Computed values

## La3Cu4P4 in Immm, orthorhombic
r²SCAN results
average interband ε₂ between 800 and 2500 nm: 21

## ScHfGa2 in Amm2
r²SCAN results
average interband ε₂ between 800 and 2500 nm: 27

## Mn6NiPt in P4/mmm, tetragonal
r²SCAN results
average interband ε₂ between 800 and 2500 nm: 24

## Sr2Ga5Sn in Cmcm, orthorhombic
r²SCAN results
average interband ε₂ between 800 and 2500 nm: 30

## CaNi2Ge2 in I4/mmm, tetragonal
r²SCAN results
average interband ε₂ between 800 and 2500 nm: 21

## MgZr5Rh6 in Immm, orthorhombic
r²SCAN results
average interband ε₂ between 800 and 2500 nm: 32

## WRhPt6 in I4/mmm, tetragonal
r²SCAN results
average interband ε₂ between 800 and 2500 nm: 82

## MgIr4ZnGa2 in P4/mmm
r²SCAN results
average interband ε₂ between 800 and 2500 nm: 14

## Ta2PtAl3 in R-3m, rhombohedral
r²SCAN results
average interband ε₂ between 800 and 2500 nm: 29

## Y6Sb2TeSe3 in C2/m, monoclinic
r²SCAN+rVV10 results
average interband ε₂ between 800 and 2500 nm: 16

## ZrCrAs in P-62m, hexagonal
r²SCAN results
average interband ε₂ between 800 and 2500 nm: 30

## VNiAl in Cmcm
r²SCAN results
average interband ε₂ between 800 and 2500 nm: 38

## Ti3Rh2 in P4/mmm
r²SCAN results
average interband ε₂ between 800 and 2500 nm: 43

## TiMn2Co5 in I4/mmm, tetragonal
r²SCAN results
average interband ε₂ between 800 and 2500 nm: 37

## La4SnAsSe2 in P2/m
r²SCAN+rVV10 results
average interband ε₂ between 800 and 2500 nm: 5.8

## Y6SnSe5 in C2/m, monoclinic
r²SCAN+rVV10 results
average interband ε₂ between 800 and 2500 nm: 7.0

## Y6GeAs3S2 in C2/m, monoclinic
r²SCAN results
average interband ε₂ between 800 and 2500 nm: 6.0

## Ti4CuZnN2 in P-6m2, hexagonal
r²SCAN results
average interband ε₂ between 800 and 2500 nm: 37

## Li2AgIn in F-43m, cubic
r²SCAN results
average interband ε₂ between 800 and 2500 nm: 17

## HfRuPtCu in Pmmm, orthorhombic
r²SCAN results
average interband ε₂ between 800 and 2500 nm: 25

## YRh4Ge6 in I-42m, tetragonal
r²SCAN results
average interband ε₂ between 800 and 2500 nm: 16

## Sc2MgMo in Pmmm, orthorhombic
r²SCAN results
average interband ε₂ between 800 and 2500 nm: 39

## Zr2Ru5GeB2 in P4/mbm, tetragonal
r²SCAN results
average interband ε₂ between 800 and 2500 nm: 20

## YHfIr in Pnma, orthorhombic
r²SCAN results
average interband ε₂ between 800 and 2500 nm: 28